compound  space group  system  method  remark  electron affinity [eV]
AsSe2  C2  sheet, 2 layers  r2SCAN  doubtful  3.61